Within r2SCAN+rVV10, K$_3$Tb$_2$ErS$_6$ (C2/m, monoclinic) is found to have an average Bader charge of K of 0.80 e, an average Bader charge of Tb of 1.96 e, an average Bader charge of Er of 1.98 e and an average Bader charge of S of -1.38 e. Within r2SCAN+rVV10, KPbTbBr$_6$ (P$\bar{3}$1c, trigonal) is found to have an in-plane electron effective mass m*$_{ab}$ of 4.3 mₑ and an electron effective mass along c of 4.7 mₑ. Pt5In2S6 (P21/c) was studied in DFT (r2SCAN), where its hole effective mass at 12 degrees from the crystallographic a direction equals 0.12 mₑ, its m$_h$* (∥ b) equals 0.36 mₑ and its m$_h$* (12° from c*) equals 0.47 mₑ. Within r2SCAN+rVV10, Rb$_3$Ac$_2$PuTe$_6$ (C2/m, monoclinic) is found to have an average Bader charge of Rb of 0.78 e, an average Bader charge of Ac of 1.92 e, an average Bader charge of Pu of 1.65 e and an average Bader charge of Te of -1.31 e. Within DFT (r2SCAN), Ba$_3$Co$_2$Sn$_7$ (Cmmm, orthorhombic) is found to have a modulus of the Co atomic spin moment with SO coupling of 1.51 μ_B. C$_{15}$H$_{10}$ClFO$_2$S (P$\bar{1}$, triclinic) was studied in r2SCAN+rVV10, where its volume per atom equals 10.4 Å^3/atom. C$_{12}$H$_9$BrN$_2$O$_2$S (P$\bar{1}$, triclinic) was studied in r2SCAN+rVV10, where its average Bader charge of C equals 0.08 e, its average Bader charge of H equals 0.17 e, its average Bader charge of O equals -1.39 e, its average Bader charge of N equals -1.40 e, its average Bader charge of S equals 3.17 e and its average Bader charge of Br equals -0.11 e. Within DFT (r2SCAN), NdIr$_2$Si$_2$ (P4/nmm, tetragonal) is found to have an average Bader charge of Nd of 1.66 e, an average Bader charge of Ir of -1.80 e and an average Bader charge of Si of 0.96 e. Within DFT (r2SCAN), La$_2$Ag$_3$Sn$_2$ (C2/m, monoclinic) is found to have a resistivity × MFP, worst axis of 32.1 ×10⁻¹⁶ Ω m². BaMoF$_6$ (R$\bar{3}$, rhombohedral) was studied in r2SCAN+U (remark: elastically unstable), where its C$_{15}$ equals -5.2 GPa. Na$_4$Ti$_5$O$_{12}$ (C2/m, monoclinic) was studied in DFT (r2SCAN), where its conduction-band effective mass equals 5.20 mₑ. Within DFT (r2SCAN), O3-type NaVS$_2$ is found to have an electric field gradient (EFG) V$_{zz}$ at sodium nuclei of -0.41 ×10²¹ V/m², an asymmetry parameter η of the Na EFG tensor of 0.39, a Na NQCC (absolute value) of 1.03 MHz, a highest nuclear quadrupole resonance frequency of sodium of 0.527 MHz, an electric field gradient (EFG) V$_{zz}$ at vanadium nuclei of -5.47 ×10²¹ V/m² and an asymmetry parameter η of the V EFG tensor of 0.45.